Simulation summary

DFT (r2SCAN) gives Sr3PdIrO6 (C2/c) a single-crystal elastic constant C11 of 161 GPa, a single-crystal elastic constant C12 of 84.5 GPa, a single-crystal elastic constant C13 of 92.2 GPa, a single-crystal elastic constant C22 of 159 GPa, a single-crystal elastic constant C23 of 64.1 GPa and a single-crystal elastic constant C33 of 199 GPa.

DFT (r2SCAN) gives RbTi5Se8 (C2/m) a magnetization M of 0.00 μB/atom.

r2SCAN+U gives RbNiSbF6 (P3) an electric field gradient V_zz at Rb of -3.39 ×10²¹ V/m², a η_Q(Rb) of 0.00, an absolute value of the nuclear quadrupole coupling constant of rubidium of 10.9 MHz, a position of the highest-frequency peak in the rubidium NQR spectrum of 5.47 MHz, an electric field gradient V_zz at Ni of 0.63 ×10²¹ V/m² and a η_Q(Ni) of 0.00.

DFT (r2SCAN) predicts that Sr₂Pd₂Cu₁₅ (#166) has a spectral reflectance R(λ) at 450 nm of 54 %, a spectral reflectance R(λ) at 550 nm of 58 %, a spectral reflectance R(λ) at 633 nm of 62 % and a spectral reflectance R(λ) at 650 nm of 63 %.

r2SCAN shifted to the HSE06 gap predicts that CaTi₂WO₈ (#12) has a refractive index n (λ → ∞) of 2.26, a high-frequency dielectric constant of 5.10, a RI at 589 nm of 2.36, a birefringence in the long-wavelength limit of 0.110, a birefringence Δn at 589 nm of 0.118 and a V-number of 17.

r2SCAN shifted to the HSE06 gap predicts that Ca₃Cd(CO₃)₄ (#155) has a n_⊥c (λ = 589 nm) of 1.72 and an index of refraction along c at a wavelength of 589 nm of 1.54.

DFT (r2SCAN) gives Ni₂IrInB (#123) a density of states at the Fermi level of 0.43 per eV per atom.

DFT (r2SCAN) predicts that NdC₆N₉ (#63) has an electron effective mass m* of 1.40 m_e.

hybrid DFT (HSE06) gives BaPdNpTe₃ (#11) a calculated VBM–CBM gap of 0.00 eV.

DFT (r2SCAN) predicts that NiCu3 (Pm-3m) has an interband ε_2 at 3 eV of 9.5 and an interband ε_2 at 5 eV of 8.2.

DFT (r2SCAN) predicts that CsSrHF₂ (#123) has a d_NN(Sr–F) of 2.39 Å, a d_NN(Sr–H) of 2.40 Å and a d_NN(Cs–H) of 3.37 Å.

DFT (r2SCAN) predicts that Mg₃CuAg₄ (#139) has a L* (CIELAB colour) of 85, an a* of 15, a yellowness (b*) of -2 and a C* (CIELAB color) of 15.

hybrid DFT (HSE06) predicts that C₁₆H₈Cl₂Cu₂N₄O₂ (#2) has a calculated minimum vertical gap between the valence and conduction bands of 1.02 eV and a calculated energy gap including spin-orbit interaction of 0.80 eV.

r2SCAN+rVV10 predicts that BaAs₂F₈ (#12) has a formation energy per atom of -2.79 eV atom⁻¹.

DFT (r2SCAN) predicts that NaCd₂OsO₆ (#14) has an electric field gradient V_zz at Na of -1.18 ×10²¹ V/m², a η_Q(Na) of 0.91, an absolute value of the nuclear quadrupole coupling constant of sodium of 2.96 MHz, a position of the highest-frequency peak in the sodium NQR spectrum of 1.67 MHz, an electric field gradient V_zz at Cd of -9.38 ×10²¹ V/m² and a η_Q(Cd) of 0.29.

r2SCAN+rVV10 predicts that AlHSe (#58) has a ⟨q_Bader⟩(Al) of 2.23 e, a ⟨q_Bader⟩(H) of -0.72 e and a ⟨q_Bader⟩(Se) of -1.51 e.

DFT (r2SCAN) predicts that Pd₅Pt₄Au (#123) has an ε_1 at 633 nm of -20 and an ε_2 at 633 nm of 20.

DFT (r2SCAN) predicts that ScZr2Au3 (Cmmm) has a V/N of 19.9 A^3/atom.

r2SCAN+U gives Sr₂Ca₆Mn₇TiO₂₄ (#1) a magnetization M of 0.07 μB/atom.

r2SCAN+rVV10 shifted to the HSE06 gap predicts that C₁₁H₅N₃O₄ (#2) has a calculated offset of the absorption onset above the band gap of 0.04 eV, a threshold energy for direct absorption of 10 per micrometer of 2.50 eV, an α at 589 nm (direct transitions only) of 0.00 per μm and a η_max of an ideal 0.5 μm thick solar cell (direct transitions only) of 12.7 %.

hybrid DFT (HSE06) gives Fe2F5·2H2O (C2/c) a calculated minimum vertical gap between the valence and conduction bands of 1.45 eV.

r2SCAN shifted to the HSE06 gap gives Ag₂V₃PoS₆ (#189) a calculated offset of the absorption onset above the band gap of 0.06 eV, a threshold energy for direct absorption of 10 per micrometer of 1.01 eV, an α at 589 nm (direct transitions only) of 35 per μm and a η_max of an ideal 0.5 μm thick solar cell (direct transitions only) of 22.0 %.

r2SCAN+rVV10 predicts that BaSiS₃ (#15) has a d_NN(Si–S) of 2.07 Å and a d_NN(Ba–S) of 3.11 Å.

r2SCAN+rVV10 predicts that K₂AgU₃S₈ (#8) has a total spin magnetic moment with spin-orbit coupling of 4.67 μB per formula unit.